Simulation summary

Compound; Symmetry; Functional; Remark; Result
Ca2Mg4Zn3; C2/m; r2SCAN; -; "mean Bader charge (Ca) 1.30 e; mean Bader charge (Zn) -1.48 e"
Pt2NdSi2; P4/nmm; r2SCAN; -; "unscreened plasma energy of free electrons 4.91 eV; least unscreened plasma energy over polarisations 3.34 eV; lowest plasmon 18.02 eV; plasmonic quality −ε1/ε2 at 633 nm 0.15; sunlight absorbed by an opaque piece 44 %; daylight through a 10 nm film 39 %"
Pd3Sc; P63/mmc; r2SCAN; -; "mean Bader basin volume (Sc) 9.9 Å³; mean Bader basin volume (Pd) 17.8 Å³"
ZrCaLi2Se4; P2/m; r2SCAN; -; formation energy -1.69 eV per atom
Fe2(SO4)3; R-3; HSE06; -; calculated least direct gap 3.74 eV
Sc3TiSn2C2; P3m1; r2SCAN; -; resistivity times mean free path along worst axis 202 ×10⁻¹⁶ Ω m²
Y4NS3; Cmmm; r2SCAN; metallic, and in good metals electrons carry most of the heat; "electronic thermal conductivity by Wiedemann Franz at 300 K 19 W/(m K); bulk over shear modulus 1.52; longitudinal sound speed 6.35 km/s; transverse sound speed 3.76 km/s; mean sound speed 4.16 km/s; Debye temperature 460 K; minimum lattice thermal conductivity 1.1 W/(m K)"
Sr2CdP2; Cmc21; r2SCAN+rVV10; -; distance to the next valence band 0.12 eV
SrCo3C4O12; R3; r2SCAN+U; -; "hole mass (in the ab plane) 3.4 m_e; hole mass (along c) 11 m_e"
Pu2Ti2O5Se2; I4/mmm; r2SCAN; -; "sunlight absorbed by an opaque piece 75 %; daylight through a 10 nm film 73 %; width of hyperbolic range 0.00 eV; mean interband ε2 from 800 to 2500 nm 8.2"
GaAuTe4; C2/m; HSE06; -; calculated band gap 0.00 eV
LaBTeO5; Pbca; r2SCAN shifted to the HSE06 gap; -; "onset of direct absorption at 1 per μm 5.42 eV; calculated onset above band gap 0.06 eV; onset of direct absorption at 10 per μm 5.80 eV; direct absorption at 589 nm 0.00 per μm; efficiency of an ideal solar cell 0.5 μm thick by direct absorption 0.0 %"